First-principles data

- NbV3O8 (Cmmm, no. 65): DFT (r2SCAN) density of states N(E) averaged over approximately EF ± 0.4 eV 0.376 states/eV per atom, spin polarization near the Fermi level 99.66 %, largest atomic spin magnetic moment 1.394 μB
- WMoS2Te2 (P-6m2, no. 187): rVV10 elastic stiffness c44 14.99 GPa, ν_VRH 0.249